DFT results

[optB86b-vdW] Al₄Nb₃Ti₃W₂ (I4/mmm): calculated band gap = 0.00 eV
[HSE06] CdPPt₅ (P4/mmm): softest optical mode frequency at q = 0 (negative if unstable) = 58.28 cm⁻¹